r2SCAN+rVV10 predicts that monoclinic Na₂CeHfTe₄ in No. 10 has a volume of 30.3 Å³ per atom.
r2SCAN+rVV10 predicts that tetragonal Tl₂BaSnSe₄ in No. 121 has a volume of 30.1 Å³ per atom.
r2SCAN gives Ba3MgTc2O9 in P-3m1 a volume of 13.1 Å³ per atom.
r2SCAN predicts that tetragonal ZrRh₃Al₂ in No. 123 has a volume of 14.6 Å³ per atom.
r2SCAN gives tetragonal Li₂Mg₂Rh₂InGa in No. 115 a volume of 15.3 Å³ per atom.
r2SCAN+U gives tetragonal Rb₄U₃NpO₁₂ in No. 139 a volume of 16.3 Å³ per atom.
r2SCAN+rVV10 gives triclinic C₁₂H₂₀N₁₀O₆Zn in No. 2 a volume of 9.3 Å³ per atom.
r2SCAN gives orthorhombic SrPd₂Al₁₀ in No. 63 a volume of 17.1 Å³ per atom.
r2SCAN predicts that tetragonal La₂FeRuAs₂O₂ in No. 115 has a volume of 18.1 Å³ per atom.
r2SCAN+rVV10 gives monoclinic AgBIF₄ in No. 12 a volume of 16.2 Å³ per atom.
r2SCAN predicts that trigonal Ba₃MgGe₂O₈ in No. 164 has a volume of 15.0 Å³ per atom.
r2SCAN gives tetragonal Sr₂Pt₃CuSb₄ in No. 115 a volume of 23.2 Å³ per atom.